Simulation summary

- grattarolaite (Fe3O3(PO4)) (R3m): r2SCAN+U m* of holes parallel to the (001) plane 3.1 mₑ, c-axis hole effective mass 2.0 mₑ
- Ta₆FeGa₂ (P6̄2m): r2SCAN meta-GGA shear elastic modulus 102 GPa, tensile modulus 263 GPa, Poisson's ratio 0.28, theoretical density 14.4 g/cm³, incompressibility K 204 GPa, elastic anisotropy (universal index) 0.19
- Cu2InGaTe4 (I-42m): r2SCAN+rVV10 conduction-band density-of-states effective mass 0.27 mₑ, electron effective density of states (Nc) at 300 K 3.6e+18 per cm³, energy separation to the next conduction band 1.30 eV, mh* 0.46 mₑ, m*_DOS,h 1.1 mₑ, 300 K effective density of valence-band states NV 3e+19 per cm³
- BiS (Pnma): r2SCAN+rVV10 energy above the hull (EAH) 117 meV per atom, energy of cohesion 3.07 eV/atom, theoretical density 7.27 g/cm³, formation energy per atom including spin-orbit coupling -0.183 eV/atom [experiment: BiS (phase not stated): density = 7.7 g/cm³]
- Y₄AuTeSe₂ (P2/m): r2SCAN+rVV10 Re εr at 633 nm wavelength 0.45, absorptive part ε2 of the complex permittivity for 633 nm light 8.4
- VCo₅Ir₆ (Immm): r2SCAN meta-GGA formation energy from the elements -0.09 eV/atom
- Sr₃AuZn₃ (C2/m): r2SCAN meta-GGA product of resistivity and electron mean free path along the least favourable axis 50.3 ×10⁻¹⁶ Ω m²
- Ni₆SnSb (P4/mmm): r2SCAN meta-GGA electric field gradient Vzz at Sn -0.17 ×10²¹ V/m², EFG asymmetry parameter η at the Sn site 0.00, electric field gradient Vzz at Sb 0.51 ×10²¹ V/m², EFG asymmetry parameter η at the Sb site 0.00, Sb NQCC (absolute value) 6.66 MHz, highest pure quadrupole resonance frequency of antimony 2.00 MHz
- InCrVCl₆ (P312): r2SCAN+U+rVV10 shifted to the HSE06 gap n(E ⊥ c) at 589 nm 1.78, RI at 589 nm (along c) 1.77
- MnAl₂ (Fd3̄m): r2SCAN meta-GGA formation energy from the elements -0.19 eV/atom
- CsTeSe3 (P21/c): r2SCAN+rVV10 computed Eg 0.90 eV
- GaGeI₃ (Cmcm): HSE06 hybrid DFT computed Eg 2.15 eV
- Cr₂CoNi (Pmmm): r2SCAN meta-GGA magnetisation μ0M 0.30 T, DOS spin polarization at EF -9 %
- LaAu2Bi (P63/mmc): r2SCAN+rVV10 wavelength of the reflectance dip 520 nm, reflectance at the dip minimum 46 %
- La₂Pt₄Zn₃Ge (P4̄m2): r2SCAN meta-GGA La 5d contribution to N(EF) in states per eV per La atom 0.80, La 4f contribution to N(EF) in states per eV per La atom 0.087, Pt 5d contribution to N(EF) in states per eV per Pt atom 0.27, Zn 3d contribution to N(EF) in states per eV per Zn atom 0.010, Ge 4s contribution to N(EF) in states per eV per Ge atom 0.012, Ge 4p contribution to N(EF) in states per eV per Ge atom 0.53
- BiZrSbO6 (P-31c): r2SCAN shifted to the HSE06 gap long-wavelength limit of the optical refractive index n∞ 2.13, optical dielectric constant 4.53, real refractive index (589 nm) 2.19, long-wavelength Δn 0.064, optical anisotropy Δn (589 nm) 0.063, Abbe number 25
- V₅Cr₄Au (P4/mmm): r2SCAN meta-GGA electronic density of states at the Fermi level N(EF) 0.81 per eV per atom
- C₁₈H₂₀N₈O₂Pt (P1̄): r2SCAN+rVV10 energy offset between the first and second valence bands 0.36 eV
- SrAg₆Sb₂ (P4/mmm): r2SCAN meta-GGA Ag 4d orbital occupancy per atom 9.9, silver 4d band centre (filled states only, Fermi level at zero) -4.80 eV, Sb 5s orbital occupancy per atom 1.8, antimony 5s band centre (filled states only, Fermi level at zero) -9.46 eV, Sb 5p orbital occupancy per atom 4.2, antimony 5p band centre (filled states only, Fermi level at zero) -2.82 eV
- Cu₂ZnGaTe₄ (I4̄2m): r2SCAN+rVV10 formation energy from the elements -0.30 eV/atom
- ScPt₂Au (P4/mmm): r2SCAN meta-GGA abs. cross section per particle volume (small sphere in water, 400–700 nm) 7.5 μm²/μm³, abs. cross section per particle volume (small sphere in water, 700–1350 nm) 1.3 μm²/μm³
- RbNaPH (P3m1): r2SCAN+rVV10 shifted to the HSE06 gap n(E ⊥ c) at 589 nm 2.48, RI at 589 nm (along c) 2.17
- Ti₃NbO₈ (P2/m): r2SCAN+U C44 109 GPa, C55 211 GPa, C66 115 GPa, C15 -0.1 GPa, C25 -25.5 GPa, C35 3.9 GPa
- ScP₅ (P2₁/m): r2SCAN shifted to the HSE06 gap RI at 589 nm (along c) 3.94, refractive index nb at 589 nm 4.17, refractive index n at 589 nm for polarisation normal to (100) 4.60